Calculated properties

Q: What does TASK give for S on C's site with added H near the interface of SiO2 on 4H-SiC(11-20) (2.2 Å into the 4H-SiC from interface 1) (remark: one site in one model; shallow levels aren't counted)?
A: The favoured charge state with the Fermi energy at the 4H-SiC VBM is 1 e and the stable defect charge in the n-type limit (EF = E_CBM) of 4H-SiC is -1 e.